Simulation summary

Formula  Case  Functional  d(Ga–In) at the TS (bond formed) [Å]  d(Ga–H) at the TS (bond formed) [Å]  d(In–H) at the TS (bond cleaved) [Å]  Minimum possible magnitude of the imaginary frequency at the saddle point [cm^-1]
InN (0001) face covered with adsorbed hydrogen  reaction GaH(g) + H* → GaH2* (insertion in a surface bond) at a surface In atom, H on three top atoms in four, 1.30 nm² cell  r²SCAN+rVV10  3.01  1.60  2.19  120